Computed values

monoclinic intermetallic MnPd4Sn (space group C2/m, #12)
functional: r2SCAN meta-GGA
Mn-3d N(E_F) per eV per Mn atom: 0.22
Pd-4d N(E_F) per eV per Pd atom: 0.21
Sn-5s N(E_F) per eV per Sn atom: 0.080
Sn-5p N(E_F) per eV per Sn atom: 0.40

trigonal radium strontium arsenide RaSr2As2 (space group P-3m1, #164)
functional: r2SCAN+rVV10
Ra-site V_zz: 1.33 ×10²¹ V/m²
radium electric field gradient (EFG) asymmetry parameter: 0.00
Sr-site V_zz: 3.62 ×10²¹ V/m²
strontium electric field gradient (EFG) asymmetry parameter: 0.00
unsigned quadrupole coupling constant (QCC) of Sr: 26.7 MHz
highest NQR transition frequency for Sr: 4.45 MHz

tetragonal scandium zirconium niobium oxide Sc2ZrNbO (space group P4/mmm, #123)
functional: r2SCAN meta-GGA
Sc-3d N(E_F) per eV per Sc atom: 0.37
Zr-4d N(E_F) per eV per Zr atom: 0.52
Nb-4d N(E_F) per eV per Nb atom: 1.21
O-2p N(E_F) per eV per O atom: 0.009

monoclinic lanthanum yttrium oxide LaYO3 (space group P21/m, #11)
functional: r2SCAN meta-GGA
mean Bader basin volume V_Bader of La: 20.1 Å^3
mean Bader basin volume V_Bader of Y: 14.8 Å^3
mean Bader basin volume V_Bader of O: 18.0 Å^3

monoclinic intermetallic Ti8MoBi2 (space group C2/m, #12)
functional: r2SCAN meta-GGA
plasma energy ħω_p: 1.35 eV
rms band velocity at the Fermi level: 1.50 ×10⁵ m/s
bulk resistivity × electron mean free path: 43.9 ×10⁻¹⁶ Ω m²
ħω_p,min: 1.30 eV
maximum plasma energy ħω_p: 1.39 eV
ρ_0λ along the best axis: 41.1 ×10⁻¹⁶ Ω m²

tetragonal intermetallic Hf2ZrSn (space group P4/mmm, #123)
functional: r2SCAN meta-GGA
dip position in the reflection spectrum: 570 nm
dip reflectance: 45 %

cubic scandium gallium fluoride ScGaF6 (space group Fm-3m, #225)
functional: r2SCAN meta-GGA
minimum Ga–F interatomic distance: 1.88 Å
minimum Sc–F interatomic distance: 2.01 Å

tetragonal iron tantalum oxide FeTa2O6 (space group P42/mnm, #136)
functional: r2SCAN+U
valence-band separation E_v1 − E_v2 within the VBM spin channel: 0.00 eV

mixed-valence perovskite CsAuCl3
functional: r2SCAN+rVV10
bulk elastic modulus: 20 GPa

NiAs-type MnTe
functional: r2SCAN meta-GGA
T_N: 358 K
magnetic transition temperature (MFA): 493 K
T_CW: -547 K
bandwidth of spin-wave excitations: 56 meV
maximum magnon propagation speed: 25 km/s
minimum magnon velocity v_min: 16 km/s
observed: Néel temperature = 310 K (susceptibility maximum), Curie-Weiss temperature = -690 K (hexagonal, polycrystal, magnetic susceptibility)

trigonal CsAsP2O8 (space group P-3, #147)
functional: r2SCAN meta-GGA
Cs 5p PDOS per atom integrated over occupied states: 6.0
band center ε_5p − E_VBM of occupied Cs states: -5.13 eV
As 4s PDOS per atom integrated over occupied states: 0.6
band center ε_4s − E_VBM of occupied As states: -11.61 eV
As 4p PDOS per atom integrated over occupied states: 1.2
band center ε_4p − E_VBM of occupied As states: -7.87 eV

triclinic barium tungsten nitride BaWN3 (space group P1, #1)
functional: r2SCAN meta-GGA
cell volume per atom: 19.2 Å³ per atom